DFT results

[HSE06] monoclinic ZrO2 [P21/c], complex formed by a F interstitial defect and Ti incorporated on the Zr sublattice, charge -2, spin 1/2, about C1 symmetry, nucleus: F with 3 Zr at 2.21 to 2.38 Å and 5 O at 2.30 to 2.53 Å, part of the defect, 3.26 Å from the atom with the most spin (remark: in a test radical the isotropic part was over 25% off the all-electron value): principal value of A(¹⁹F) with the smallest magnitude = -2.88 MHz, middle-magnitude ¹⁹F HFC tensor principal component = -4.07 MHz, principal value of A(¹⁹F) with the largest magnitude = 5.84 MHz, core contribution to the ¹⁹F Fermi-contact hyperfine coupling = -0.97 MHz
[HSE06] alpha-GaN, complex formed by Mg incorporated on the Ga sublattice and F incorporated on the N sublattice, charge 0, spin 1/2, about C1 symmetry, nucleus: F with 1 Mg at 1.99 Å and 2 Ga at 2.02 to 2.03 Å, part of the defect, 2.69 Å from the atom with the most spin (remark: this charge is never the stable one; in a test radical the isotropic part was over 25% off the all-electron value): principal value of A(¹⁹F) with the smallest magnitude = 1115 MHz, middle-magnitude ¹⁹F HFC tensor principal component = 1120 MHz, principal value of A(¹⁹F) with the largest magnitude = 1395 MHz, core contribution to the ¹⁹F Fermi-contact hyperfine coupling = -36.4 MHz